First-principles data

vdW-DF-cx predicts that 3R-NbS2 has a formation energy of -1.1 eV/atom. Measurements on NbS2 (phase not stated) find a formation enthalpy of -356 kJ/mol (298.15 K). r2SCAN+rVV10 predicts that La7C54 (P-31m) has a density of 3.94 g/cm³, an energy above competing phases of 24 meV/atom, a cohesive energy of 7.42 eV/atom and a states at Fermi level of 0.19 per eV per atom.